Calculated properties

Crystal  Space group  System  Functional  Remark  Result  lab value
CaYIr2Rh2  Imm2  -  PET-OMAD-S (machine-learned potential)  -  heat of formation -0.6 eV atom⁻¹  -
Hf2TiNbN  P4/mmm  -  DFT-r2SCAN  -  C33 263.9 GPa; C44 110.9 GPa; ħω_p (directional average) 4.358 eV; ħω_p,ab 4.378 eV; intraband plasma frequency ωp (E ∥ c) 4.319 eV; ρ × λ (directional average) 12.21 10⁻¹⁶ Ω m²  -
silver indium ditelluride  I-42m  -  vdW-DF2  -  calculated lowest direct band-gap energy E_dir 0.556 eV  AgInTe2 (I-42d): smallest direct gap 1.12 eV (300 K, absorption)
scandium sesquiselenide  P2_1/m  -  DFT (LDA)  -  shear sound speed (polycrystalline) 2.409 km s⁻¹; Debye temperature from elastic constants 281.1 K  -
tantalum disulphide  R-3m  [1-100] axis strained uniaxially by -0.8%  HSE06+D3(BJ)  -  lowest Γ-point phonon frequency excluding acoustic modes (imaginary reported as negative) 240.3 cm^-1  -
MoRuSi  I4mm  -  PET-OMat-S (machine-learned potential)  -  C44 112.0 GPa; ν (Hill average) 0.305; longitudinal acoustic velocity (polycrystalline average) 6.523 km s⁻¹; shear sound speed (polycrystalline) 3.454 km s⁻¹; Debye temperature from elastic constants 480.4 K  -
B3AlN3As  Amm2  at 1.5 GPa  DFT-r2SCAN  without LO-TO splitting  highest Γ-point phonon frequency 1247 cm^-1  -
TiTaSi2  P2/m  -  PET-OMat-S (machine-learned potential)  -  B0 140 GPa  -
TiAgNiAl  F-43m  -  optB88-vdW  -  calculated energy gap 0.0 eV  -
Cs2IrClBr5  I4mm  -  PET-OMat-S (machine-learned potential)  -  atomic volume 36 A^3/atom  -
Mg5PdAl  P4/mmm  -  DFT-r2SCAN  -  atomic volume 20 A^3/atom  -
Nb3W2Mo  P2/m  +2.25% [001] uniaxial strain, lateral dimensions fixed  TM  -  D(E) averaged from about 0.2 eV below to about 0.2 eV above EF 0.703 states/eV per atom  -